We ran GGA-PBEsol on LuGaPAs (space group Pmm2) (+1.6% biaxial strain in the (010) plane) and found that its longest distance from Lu to its first shell of neighbours is 2.716 Å and its strain normal to the (010) plane is -1.315 %. We ran GGA-PBEsol on LuAlO₃ (space group #161) (remark: doubtful) and found that its longest distance from Lu to its first shell of neighbours is 2.396 Å. We ran GGA-PBEsol on LuCrO3 (space group Pnma) (+1% biaxial strain in the (001) plane) (remark: not the ground state) and found that its longest distance from Lu to its first shell of neighbours is 2.646 Å and its strain normal to the (001) plane is -0.951 %. We ran GGA-PBE on LaLuO₃ (space group #12) (+0.75% uniaxial strain along [010]) and found that its longest distance from Lu to its first shell of neighbours is 2.241 Å and its mean transverse strain is -0.249 %. We ran GGA-PBEsol on M'-LuTaO₄ (+2% uniaxial strain along [010]) and found that its longest distance from Lu to its first shell of neighbours is 2.606 Å and its mean transverse strain is -0.347 %. We ran GGA-PBE on La₂YLuO₆ (space group #6) (+1.6% biaxial strain in the (100) plane) and found that its longest distance from Lu to its first shell of neighbours is 2.712 Å and its strain normal to the (100) plane is -1.686 %.